Computed values

We ran PBE0 on aluminum arsenite in #62 and found that its high-frequency dielectric constant is 4.43, its lowest zone-center optical phonon frequency is 122 cm-1 and its maximum phonon frequency ω_max at Γ (with NAC) is 829 cm-1.

When KLa2NbO6 in #14 is calculated with HSE06, the high-frequency dielectric constant is 3.85, the lowest zone-center optical phonon frequency is 23 cm-1 and the maximum phonon frequency ω_max at Γ (with NAC) is 737 cm-1.